DFT results

- AuGa8 in I4/mmm, no. 139: r²SCAN mean Bader basin volume (Au) 22.1 Å³, mean Bader basin volume (Ga) 17.1 Å³
- Sc2Pd7Au3 in Fmmm: r²SCAN mean Bader basin volume (Sc) 10.0 Å³, mean Bader basin volume (Pd) 16.9 Å³, mean Bader basin volume (Au) 18.6 Å³
- La2AgIn in Fm-3m, no. 225: r²SCAN mean Bader basin volume (La) 25.9 Å³, mean Bader basin volume (Ag) 30.6 Å³, mean Bader basin volume (In) 36.9 Å³
- Cs2LiY(BH4)6 in Fm-3, no. 202: r²SCAN mean Bader basin volume (Cs) 37.9 Å³, mean Bader basin volume (Li) 4.1 Å³, mean Bader basin volume (Y) 13.1 Å³, mean Bader basin volume (B) 3.4 Å³, mean Bader basin volume (H) 9.5 Å³
- Cs4NaCr3Br12 in Im-3m, no. 229: r²SCAN+U+rVV10 mean Bader basin volume (Cs) 36.3 Å³, mean Bader basin volume (Na) 8.9 Å³, mean Bader basin volume (Cr) 11.5 Å³, mean Bader basin volume (Br) 35.1 Å³
- Sc2SbTe in R3m, no. 160: r²SCAN+rVV10 mean Bader basin volume (Sc) 12.7 Å³, mean Bader basin volume (Sb) 37.8 Å³, mean Bader basin volume (Te) 38.6 Å³
- TiV2C in Cmcm, no. 63: r²SCAN mean Bader basin volume (Ti) 10.4 Å³, mean Bader basin volume (V) 12.0 Å³, mean Bader basin volume (C) 11.5 Å³
- Ni4AuN in C2/c, no. 15: r²SCAN mean Bader basin volume (Ni) 10.4 Å³, mean Bader basin volume (Au) 17.6 Å³, mean Bader basin volume (N) 7.6 Å³